| Formula | Symmetry | Theory | Remark | E_mix (ref. ZrSnPtS₆ and ZrSnPtSe₆, both Cm) [meV per atom] |
|---|---|---|---|---|
| PtSnZrSe₅S | No. 8 | MACE-MPA-0 (machine-learned potential) | doubtful: it includes the strain energy of another functional's geometry | 5.168 |